Computed values

According to r2SCAN+D4, In3AlP3As (P3m1) has an orientationally averaged effective hole mass (harmonic average) of 0.226 m0.

According to GLLB-SC, CaPb2Te2Se (Immm) has an orientationally averaged effective hole mass (harmonic average) of 0.215 m0.

At the mBJ level, chalcopyrite AgAlTe2 shows an orientationally averaged effective hole mass (harmonic average) of 0.458 m0.

According to LMBJ, Al6Ge5 (R-3c, no. 167) has an orientationally averaged effective hole mass (harmonic average) of 0.326 m0.

At the GLLB-SC level, S (P2_1/c, no. 14) (at a pressure of 2 GPa) shows an orientationally averaged effective hole mass (harmonic average) of 1.314 m0.

At the r2SCAN+D3(BJ) level, C6H5BrN2 (P-1) (at 4 GPa) (remark: doubtful: the cell isn't fully relaxed) shows an orientationally averaged effective hole mass (harmonic average) of 5.489 m0.

At the DFT (PBEsol) level, ordered NbCoSi0.5Ge0.5 (P-4m2, no. 115) ([001] axis strained by +2.4%, remaining dimensions unchanged) shows an orientationally averaged effective hole mass (harmonic average) of 0.569 m0, an E_strain of 8.726 meV atom⁻¹ and a stress along the uniaxial loading direction (positive for tension) of 7.781 GPa.

At the WC level, vacancy-ordered double perovskite Cs2PtCl6 (Fm-3m) (-0.8% uniaxial strain along [110]) (remark: doubtful) shows an orientationally averaged effective hole mass (harmonic average) of 3.214 m0.